DFT results

r2SCAN on r2SCAN+rVV10 geometries gives an F atom (bonded to Hf; one of 3 alike) of intact adsorbed HfF4 on a-Al<sub>2</sub>O<sub>3</sub> (7.2 OH/nm²) (adsorbed at an areal density of 0.90/nm²) (remark: one small patch, and a learned potential made the glass; the surface is metastable, as it has a lower form; a bond of the surface opens) a Bader charge of F (ground state) of -0.70 e, a Bader charge of F (with the core hole, counting its charge) of 0.05 e, an adsorbate's gain of Bader electrons with the core hole (which overstates the charge transfer) of 0.16 and a range of the initial-state F 1s shifts over the like atoms (highest less lowest) of 0.42 eV.
DFT-r2SCAN predicts that Al on Ga's site in ZnInGaO4 in R3m (ordered model, neutral) has an on-site force constant of Al (softest direction) of 15.8 eV/Å², an on-site force constant of Al (intermediate direction) of 22.8 eV/Å² and an on-site force constant of Al (stiffest direction) of 22.8 eV/Å².
r2SCAN-D4//ωB97X-D3(BJ) predicts that the electron-attachment-induced fragmentation of an isolated Hf(SH)<sub>2</sub> molecule into isomerized Hf(SH)⁻ and SH (remark: not checked against measurements) has a thermochemical threshold energy at 0 K of 1.25 eV.
DFT-PBEsol predicts that perovskite-structured KNbO<sub>3</sub> ((001) epilayer, biaxial strain -2%, SG P4mm, pseudocubic a ≤ b, single domain, T = 0 K, const. strain) (remark: the same calculation in r2SCAN+rVV10 missed its lab check; the cell is polar, so this may be a frozen ferroelectric's response) has a permittivity between fields of ±1 MV/cm (normal to the film) of 15.1, a polarization induced by 1 MV/cm (normal to the film, in the stiffer sense) of 1.25 μC/cm² and an energy density stored at 1 MV/cm (normal to the film, in the stiffer sense) of 0.62 J/cm³.
B3LYP-D4/C-PCM with no outer waters gives [InCl<sub>3</sub>(H<sub>2</sub>O)<sub>3</sub>] dissolved in water (distorted octahedral structure, 2S + 1 = 1) a bond length from In to Cl of 2.459 Å, a shortest bond length from In to water of 2.318 Å and a longest bond length from In to water of 2.323 Å.
DFT-HSE06 predicts that Rh in an interstitial position in 4H-silicon carbide (N↑ − N↓ equivalent to 0 μB at q = +3 and 1 μB at q = +2) (remark: such energies were too low in their lab check) has a vertical emission energy if radiative (electron capture at charge +3) of 2.12 eV, a vertical photoionization energy (electron release from charge +2) of 2.97 eV, a vertical emission energy if radiative (hole capture at charge +2) of 0.17 eV and a vertical photoionization energy (hole release from charge +3) of 1.02 eV.
r2SCAN on r2SCAN+rVV10 geometries predicts that reacted acetic acid (split into C2H3O2 (on Hf) and H (on O)) on pristine (-111) facet of m-HfO<sub>2</sub> (adsorbed at an areal density of 0.76/nm²) (remark: other products may be lower) has a shift of the vacuum level by the adsorbate (relative to the adsorbate-free surface) of -0.53 eV.
transition-state theory on RPBE//r2SCAN+rVV10 gives the reaction O-HfCl3* + iPrOH → O-HfCl2(OiPr)* + HCl (co-reactant's ligand exchange; following O-H* + HfCl4 → O-HfCl3* + HCl; the grafted Hf is bonded to one O and one OH of the surface) on hydroxylated (101) surface of α-cristobalite SiO<sub>2</sub>, 4.9 OH nm⁻², all single silanols (surface supercell of 1.63 nm²) (remark: r2SCAN+rVV10 missed its lab check on barriers; the products lie above the transition state) a log10 of the rate constant of crossing the barrier in s⁻¹ (from the adsorbed state, 400 °C) of 8.2.
DFT-PBEsol gives the band of the Si-N stretch of NH2 bonded to Hf and Si (mixed with the motion of the slab's own bonds; 4 modes per cell) at the reacting site before the step N-HfCl3* + NH3 → N-HfCl2(NH2)* + HCl (earlier: HfCl4 binds at N-H and loses Cl as HCl) on β-phase Si<sub>3</sub>N<sub>4</sub> (0001) surface with areal densities of 6.0 NH<sub>2</sub>/nm² and 6.0 NH/nm² (simulation cell of 1.5 nm²) (remark: not checked against measurements; rough, from few k-points) an infrared intensity (per cell, summed over both in-plane directions) of 900 km/mol.
PBEsol ΔSCF on HSE06 geometries predicts that a Ga atom (bonded to 4 O at 1.85 to 1.87 Å; 5.2 Å into the amorphous InGaZnO4 from the interface) in a stack of a-SiO<sub>2</sub>-coated a-InGaZnO<sub>4</sub> (remark: atoms' shifts narrowly missed their lab check; one small model of the interface) has a core-level Ga 2p binding-energy shift (relative to the mean line inside the amorphous InGaZnO4) of 0.16 eV, an initial-state part of the Ga 2p shift (relative to the mean line inside the amorphous InGaZnO4) of 0.19 eV and a final-state (screening) part of the Ga 2p shift (relative to the mean line inside the amorphous InGaZnO4) of -0.03 eV.
optB88-vdW on rev-vdW-DF2 geometries predicts that an ordered monolayer of the carboxylic acid C13H23F3O2 (R-COOH → RCOO* + ½ H2, R = 12,12,12-trifluorododecyl) on bare Cu(111) substrate (4.55 molecules/nm², 1 per cell) (remark: not checked against measurements) has a reaction energy per molecule (from the uncoated surface and the gas, negative if favourable) of -2.14 eV.
PBE0-D3(BJ)//ωB97X-D3(BJ) predicts that gaseous HfI3 (name: hafnium triiodide) (remark: not checked against measurements; a ground state's spin is unsure; probably a little low, as the bonds to iodine come out too short) has an anion vertical detachment energy of 1.53 eV.
ωB97M-V//ωB97X-D3(BJ) gives gaseous MnH(CO)5 (name: pentacarbonylhydridomanganese) a Mn 3d share of the orbital emptied by vertical ionization of 75 %, a O 2p share of the orbital emptied by vertical ionization of 14 %, a C 2p share of the orbital emptied by vertical ionization of 10 % and a root-mean-square radius of the orbital emptied by vertical ionization of 1.4 Å.
ωB97X-D3(BJ) predicts that gaseous SiMe2Br2 (name: dibromodimethylsilane) has a Hirshfeld charge on the Si atom of 0.34 e, a Hirshfeld charge on each methyl ligand of -0.06 e and a Hirshfeld charge on each Br atom of -0.11 e.
r2SCAN-D4/SMD//B3LYP-D4 predicts that the Si-N hydrolysis step in acidic wet etching of SiCN (modeled by the Si(CH<sub>3</sub>)<sub>2</sub>(NH<sub>2</sub>)-NHSiH<sub>3</sub> cluster) with aqueous H<sub>3</sub>O⁺ (3 additional explicit water molecules, 1 M etchant, associative mechanism) (remark: this method missed its lab check; the change with temperature is unreliable; ωB97M-V's Si-N barriers are far below those from measured etch rates) has a log10 of the Eyring rate per bond in s⁻¹ (80 °C, 1 mol/L of etchant) of 7.2 and a log10 of the Eyring rate per bond in s⁻¹ (160 °C, 1 mol/L of etchant) of 7.8.
rev-vdW-DF2 gives tricarbonyl(1,3-cyclohexadiene)ruthenium adsorbed on bare RuO2(110) (coverage 0.85 × 10¹⁴ cm⁻², molecular state) (remark: the same calculation in r2SCAN+rVV10 missed its lab check; partly dissociated, with a bond stretched by over 18%) an adsorption energy (negative if bound) of -1.72 eV.